Simulation summary

Crystal; Space group; Theory; Calculated minimum direct energy gap [eV]
Tl2NiSiSe4; I4/mcm; hybrid DFT (HSE06); 1.12